Simulation summary

When CrF2(0 0 1) surface (P2_1/c) (9.4 Å film) is calculated with DFT (PBE), the magnetization M is 1.3 μB per atom.
When Se3S5 (I4/mmm) is calculated with DFT (PBE), the V/N is 19 Å3/atom.
When rutile VO2 (P42/mnm) is calculated with DFT (PBE), the unit cell dimension a is 4.588 Å, the c lattice constant is 2.844 Å, the density is 4.603 g/cm3, the mean nearest-neighbor separation is 1.926 Å and the shortest interatomic contact is 1.926 Å. Experiment gives VO2 (P42/mnm) a = 4.54 Å (rutile, X-ray diffraction) and a density of 4.65 g/cm³ (C4 (rutile type)).
We ran DFT (PBEsol) on RbLi4La (P6/mmm) (remark: without LO-TO splitting) and found that its top zone-centre optical mode is 309 cm⁻¹.
We ran PBE+D3(BJ) on a neutral lead-on-bismuth antisite defect (site 1 of 2) in kochkarite (PbBi4Te7) (36-atom cell, from the pure elements) and found that its E_f is 0.3 eV.
When a neutral As-on-Al antisite (site 2 of 6) in Al6Sb5As (Pm) (24-atom cell, from the pure elements) is calculated with DFT-LDA (remark: doubtful: it includes the strain energy of another functional's geometry), the E_f is 1.5 eV.
We ran DFT-LDA on MnP-type CrAs(0 1 0) surface (7.2 Å film) and found that its magnetization M is 1.4 μB per atom.
When A15 Mo3Si (Pm-3n) is calculated with DFT-LDA, the density of states N(E) averaged over approximately E_F ± 0.4 eV is 0.492 states/eV per atom.
We ran r2SCAN meta-GGA on ZnHg8S3Te6 (P31m) and found that its ΔE_mix vs. P3m1 Hg3STe2 and P3m1 Zn3STe2 is 8.164 meV atom⁻¹.
We ran PBEsol+D3(BJ) on Na4Mg2SeS3 (Fmm2) (remark: doubtful) and found that its harmonic average of the effective mass of holes over crystal directions is 2.574 m0.
We ran r2SCAN meta-GGA on a neutral vacancy on the nitrogen sublattice in WN (P6_3mc) (36-atom cell) and found that its density of states N(E) averaged over approximately E_F ± 0.4 eV is 0.650 states/eV per atom.
When a neutral C interstitial in 2H-SiC (P63mc) (36-atom cell, C-rich) is calculated with DFT (PBEsol), the E_f is 6.6 eV.